Simulation summary

compound  space group  case  method  remark  result
tetragonal ZnLaSi  I-4m2, no. 119  (100) facet, 6.3 Å thick  r2SCAN+SOC  doubtful: it includes the strain energy of another functional's geometry  surface energy 1.3 J/m²
orthorhombic Ti3CS  Cmcm, no. 63  neutral point defect V_{C}, 30-atom supercell, referenced to the pure elements  r2SCAN  -  formation energy 2.5 eV
SnGeSi2O8  Pm  -  PBEsol  -  bulk modulus 246 GPa
tetragonal Ga2HgPo4  I-42m, no. 121  -  r2SCAN+SOC  doubtful: it includes the strain energy of another functional's geometry  formation energy -0.1 eV per atom
rhombohedral Sc2SbTe  R-3m, no. 166  point defect Zr_{Sc}, site fraction 1/14  PBEsol  -  substitution energy 1.0 eV
monoclinic WNbSe4  Cm, no. 8  -  r2SCAN+D3(BJ)  -  density of states within about 0.4 eV of the Fermi level 0.395 states/eV per atom
rhombohedral CdAl2Ga6Pd6  R-3, no. 148  -  PBEsol  -  volume 16 Å³ per atom
AgSn2Se3  Immm  (010) surface, 11.4 Å film  r2SCAN-L  -  density of states within about 0.2 eV of the Fermi level 0.313 states/eV per atom
orthorhombic Rh2Zr  Pnma, no. 62  (100) facet, 11.1 Å thick  HSE06  -  calculated band gap 0.0 eV
trigonal BiGaCsH  P3m1, no. 156  neutral point defect H_{i}, 36-atom host supercell  r2SCAN+D4  doubtful  net spin moment of the cell 0.250 μB; largest spin moment on one atom 0.053 μB
hexagonal RhIrTa  P63/mmc, no. 194  (10-10) facet, 15.2 Å thick  PBEsol  -  surface energy 2.7 J/m²
LiBaBi  P63/mmc  (11-20) surface, 5.0 Å film  revTPSS  -  electron affinity 2.1 eV
rhombohedral Bi3Ir4AsS4  R3, no. 146  -  MN15  doubtful: it includes the strain energy of another functional's geometry  energy of mixing from IrBiS and IrAsS in the P213 structure 48.00 meV/atom
monoclinic Ni2Ru2MoTaSi6  Cm, no. 8  -  PBEsol  -  volume 15 Å³ per atom
Rh3Si  I4/mcm  (101) surface, 10.8 Å film  PBEsol  -  work function 5.0 eV
Co2C  Pnnm  (110) surface, 9.1 Å film  PBEsol  -  calculated band gap 0.0 eV
orthorhombic lanthanum indium oxide  -  point defect Re_{In}, site fraction 1/8  r2SCAN  -  lattice constant a 5.979 Å; lattice constant b 8.182 Å; lattice constant c 5.696 Å; mean distance from the doped site to its 6 nearest neighbours 2.103 Å; change in volume per atom -1.023 %
monoclinic GaIn3PSb3  Cm, no. 8  (010) facet, 6.6 Å thick  HSE06  doubtful: it includes the strain energy of another functional's geometry  surface energy 0.5 J/m²
orthorhombic Ag2CoSc6  Amm2, no. 38  -  r2SCAN  -  lattice constant a 3.407 Å; lattice constant b 14.21 Å; lattice constant c 7.768 Å
orthorhombic Al3W2Ge  Amm2, no. 38  -  HSE06  doubtful: it includes the strain energy of another functional's geometry  formation energy 0.0 eV per atom
monoclinic Zn4Au2Mg3  C2/m, no. 12  (010) facet, 4.3 Å thick  PBEsol  -  surface energy 1.0 J/m²
hexagonal CuYP  P-6m2, no. 187  -  PBEsol  -  density of states within about 0.2 eV of the Fermi level 0.476 states/eV per atom; mean Fermi velocity 4.555 10⁵ m/s; shear modulus (Hill average) 82.89 GPa; Young's modulus (Hill average) 202.4 GPa; elastic constant C11 260.1 GPa; elastic constant C12 88.53 GPa
trigonal RhRu2  P-3m1, no. 164  neutral point defect C_{i}, 54-atom supercell, Rh-rich conditions  r2SCAN  -  formation energy 1.9 eV
MgZnTi2O6  R3  -  PBEsol  -  density 4.570 g/cm³; mean distance to the nearest neighbour 1.900 Å; lattice constant a 5.054 Å; lattice constant c 13.87 Å; mean distance from Zn to its 6 nearest neighbours 2.125 Å; mean distance from Mg to its 6 nearest neighbours 2.098 Å
rhombohedral Ga6NP4As  R3, no. 146  -  r2SCAN+D3(BJ)-ATM  -  hole mass (harmonic mean over directions) 0.376 m_e
cubic Ni7Cr  Fm-3m, no. 225  point defect Pd_{Ni} (next to 12 Ni), site fraction 1/28  r2SCAN  -  substitution energy 0.2 eV
tetragonal CuPt4  I4/m, no. 87  (110) facet, 8.6 Å thick  PBEsol  -  work function 5.5 eV
rhombohedral Sn4AgPt2  R-3m, no. 166  point defect Ga_{Sn} (4-fold site), site fraction 1/16  r2SCAN-L  doubtful: it includes the strain energy of another functional's geometry  substitution energy -0.2 eV
SrPt3P  C2/m  La substituting for Sr, 1 in 6  PBEsol  -  density of states within about 0.4 eV of the Fermi level 0.418 states/eV per atom
trigonal MoW4Ta  P-3m1, no. 164  (10-10) facet, 11.7 Å thick  r2SCAN+D3(BJ)-ATM+SOC  -  density of states within about 0.2 eV of the Fermi level 0.594 states/eV per atom
monoclinic Zn2AuLa8  C2/m, no. 12  -  HSE06  -  density of states within about 0.4 eV of the Fermi level 0.855 states/eV per atom
tetragonal ZnSr4  I4/m, no. 87  (101) facet, 3.7 Å thick  WC  doubtful: it includes the strain energy of another functional's geometry  surface energy 0.7 J/m²